[PBE+U] hexagonal Cl3 K1 V1 [#194]: volume = 27 Å³/atom
[DFT-r2SCAN] cubic cobalt(IV) fluoride [#217]: density = 2.85 g/cm³, energy above competing phases = 48 meV/atom, cohesive energy = 3.41 eV/atom
[DFT-HSE06] RbIO4 [I41/a]: theoretical least direct gap = 4.35 eV
[r2SCAN+U] tetragonal Cl1 Cr2 F5 [#109]: net magnetic moment = 0.0 μB/atom
[DFT-r2SCAN] rhombohedral baria [#160]: volume = 21 Å³/atom
[DFT-r2SCAN] cubic Al1 Ce1 Ru2 [#225]: density = 9.16 g/cm³, cohesive energy = 5.50 eV/atom, states at Fermi level = 0.562 per eV per atom
[DFT-r2SCAN] cubic F6 Lu1 Na1 Tl2 [#225]: volume = 17 Å³/atom
[r2SCAN+rVV10] monoclinic La1 P4 Y3 [#12]: net magnetic moment = 0.0 μB/atom